At the MACE-MPA-0 (machine-learned potential) level, Ca12SnSi3O4 (Pm) (remark: doubtful: the cell and its end members may not have kept one structure) shows an excess enthalpy over a mechanical mixture of Pnma Ca3SiO and Pnma Ca3SnO of 2.070 meV per atom.
At the PBEsol level, the point defect Ti_{W} in tetragonal SnRh6W (P4/mmm) (1 of 4 replaced) shows an electronic DOS in a window of about ±0.4 eV centered on the Fermi energy of 0.738 states/eV per atom.
According to r2SCAN, the (100) surface of SnHg3S4 (I-42m) (12.0 Å film) has an E_vac − E_VBM of 5.10 eV.
At the r2SCAN level, Sn substituting for Al (site 1 of 2) in TiPd4Al3 (R-3m) (1 in 12) shows an electronic DOS in a window of about ±0.4 eV centered on the Fermi energy of 0.493 states/eV per atom.